{"formula": "a 5-atom Ti cluster on Ir(111)", "case": "lowest form found, unreacted with the surface", "xc": "r2SCAN+rVV10", "remark": "this method missed its lab check", "energy per atom to break the cluster up completely into isolated adatoms on the surface [eV]": -0.49, "adatom detachment energy (one atom, final state an isolated adatom) [eV]": -0.79, "energy per atom relative to the bulk metal [eV]": -1.07, "binding energy per atom relative to free atoms (positive = bound) [eV]": 5.94, "splitting energy into 3-atom + 2-atom adsorbed clusters [eV]": -1.02}
{"formula": "Pt (111), bare", "case": "reaction Ru(tmm)(CO)3 → Ru(tmm)(CO)2* + CO* (Ru(tmm)(CO)3 = tricarbonyl(trimethylenemethane)ruthenium) at a full inhibitor layer of butanethiol (bound by BuSH → C4H9S* + ½ H2; 5.4 per nm²), less one molecule per cell,, 1.67 nm² cell", "xc": "optB88-vdW//r2SCAN+rVV10", "remark": "not checked against measurements; a higher saddle may lie on the way; from a constrained structure, not a true saddle", "apparent activation energy relative to the separated reactants [eV]": -0.08, "Ea from the adsorbed state [eV]": 0.72, "ΔETS, inhibited minus uninhibited surface, each at its best site [eV]": 2.95}
{"formula": "gaseous Ru(chd)", "case": "name: (1,3-cyclohexadiene)ruthenium", "xc": "ωB97M-V without VV10//ωB97X-D3(BJ)", "magnitude of the dipole moment [D]": 2.26}
{"formula": "SiH2(NEt2)2 adsorbed on amorphous InGaZnO4 with 6.9 OH per nm²", "case": "coverage 0.43 per nm², intact", "xc": "rev-vdW-DF2//r2SCAN+rVV10", "remark": "not checked against measurements; one small patch, and a learned potential made the glass; the surface is metastable, as it has a lower form; at best metastable, as a reacted form is lower in r2SCAN+rVV10; a bond of the surface opens", "adsorption energy (negative if bound) [eV]": -1.42}